DFT results

reaction [VO(O2)(OH)2]⁻ + H2O2 ⇌ [VO(O2)2(H2O)]⁻ + H2O in aqueous solution, ligand, in any protonation state: peroxide by DLPNO-CCSD(T)/CBS//B3LYP-D4 plus ωB97M-V/SMD solvation with no outer waters (remark: not checked against measurements, and ωB97M-V/SMD's mean absolute error on binding constants is 8.1 log units; a large T1 diagnostic) -> logarithm of the equilibrium constant (log_10 K) at 25 °C 7.2
SiIN(CH3)2* → N(CH3)2* + SiI* on Si-terminated TaSi2(10-12) by r²SCAN+rVV10//rev-vdW-DF2 (remark: not checked against measurements) -> reaction energy with each species adsorbed separately -0.28 eV
fluorinated β-Ga2O3(010), θ(F) = 11.6 nm⁻², reaction Ga* + 3 F* + 2 CO(g) → Ga vacancy + GaF3(CO)2(g) at a top Ga atom (originally bonded to 3 F and 2 O), 1.37 nm² supercell by RPBE//r²SCAN+rVV10 (remark: not checked against measurements; the surface is metastable, as it has a lower form) -> overall reaction energy, normalized per atom removed 1.72 eV
amorphous InGaZnO4 (cooled at 270 K/ps), O atom (neighbours Ga at 1.88 Å (which has 4 O), In at 2.18 Å (6 O), In at 2.26 Å (5 O), In at 2.29 Å (5 O); 2.72 Å from the defect) at an O vacancy (charge 0; the missing O was bonded to 2 In and 2 Zn; nearest metals Zn at 1.5 Å, Zn at 1.9 Å, In at 1.9 Å, In at 2.4 Å and Ga at 3.5 Å) by LAK ΔSCF on r²SCAN geometries (remark: not checked against measurements; a learned potential made the glass) -> O 1s chemical shift in binding energy, referenced to the average of all O sites in the defect-free film 0.07 eV
a-HfO2 (6.7 OH/nm²), reaction O-[C3H9Si]* + Hf(NMe2)4 → O-Hf(NMe2)3* + [C3H9Si]NMe2 (Hf(NMe2)4 = tetrakis(dimethylamido)hafnium) at a full inhibitor layer of (dimethylamino)trimethylsilane (bound by SiMe3(NMe2) + H* → SiC3H9* + C2H7N; 2.5 per nm²), less one molecule per cell,, surface cell area 1.19 nm² by ωB97M-V//r²SCAN+rVV10 (remark: not checked against measurements; one patch of a glass that a learned potential made; other bonds change too) -> ΔE_rxn (separated reactants → adsorbed products) -1.83 eV, reaction energy to the fully separated products, referenced to the separated reactants -0.65 eV
surface step CH3CH2OH* + F* → CH3CH2O* + HF* on the (110) face of tungsten by optB88-vdW//rev-vdW-DF2 (remark: not checked against measurements) -> reaction energy with each species adsorbed separately 0.14 eV
clean, distorted cubic TaN(100) surface, surface Ta atom (bonded to 5 N, and to Cl of the adsorbate; 0.6 Å below the adsorbate-free surface's top heavy atom; one of 4 alike) beside intact adsorbed HfCl4, adsorption density 0.65 nm⁻² by PBEsol ΔSCF on r²SCAN+rVV10 geometries (remark: its lab check passed, but had no case like this; the thin slab distorts; the surface is metastable, as it has a lower form; the slab is probably too thin, so it may be 0.4 eV off; its calibration, in a metal, may not carry over) -> Ta 4f7/2 binding energy (referenced to the Fermi level, calibrated to one measured line) 23.68 eV
Pt2Al3 (P-3m1), interstitial Al, in an open site, not as a dumbbell, lowest such form found by PBEsol + dilute-defect thermodynamics (remark: not checked against measurements) -> effective defect formation energy E_f,eff from the local Arrhenius slope of concentration at 300 °C, stoichiometric compound 1.21 eV, E_f^eff (300 °C, 0.2 at.% excess Al) 0.54 eV, E_f^eff (300 °C, 0.2 at.% excess Pt) 2.02 eV